Computed values

compound  system  theory  remark  net Pt growth per cycle (100 °C) [atoms/nm²]  net Pt growth per cycle (200 °C) [atoms/nm²]  net Pt growth per cycle (300 °C) [atoms/nm²]  net Pt growth per cycle (400 °C) [atoms/nm²]
thermal ALD of Pt on Pt(111) from Pt(CH3)2(cod), then (CH3)3CNH2  doses: 10 Pa for 2 s then 100 Pa for 10 s, with 5 s purges, cod: 1,5-cyclooctadiene  a mean-field microkinetic model on optB88-vdW//rev-vdW-DF2 (worse than guessing on published processes)  this model missed its lab check; the precursor already loosens a ligand as it lands; the model has no sink for the precursor's carbon, so any that stays limits growth; no growth of Pt, with solid C favoured; that may be false, as this functional puts deposition too far uphill  0.00  0.00  0.00  0.011